According to r2SCAN, CaV2O5 (Pmmn) (remark: not the ground state) has a calculated gap between the highest occupied and lowest unoccupied levels of 0.894 eV.
At the LDA level, a (100)-cut slab of NiAgZn4 (film thickness ca. 13 Å, Miller indices {001} in the underlying tetragonal lattice, Cd substitution at the outermost Zn positions) shows a WF of 4.1 eV.